{"compound": "gas-phase ion-pair formation e⁻ + MoCpCl2 → MoCl2⁻ + Cp⁺ + e⁻", "method": "B2GP-PLYP-D3(BJ)//ωB97X-D3(BJ)", "remark": "not checked against measurements", "thermochemical threshold energy at 0 K [eV]": 9.78}
{"compound": "reaction RhH(CO)₂(g) + e⁻ → RhH(CO)⁻(g) + CO⁺(g) + e⁻", "method": "PBE0-D3(BJ)//ωB97X-D3(BJ)", "remark": "not checked against measurements", "thermochemical threshold energy at 0 K [eV]": 14.49}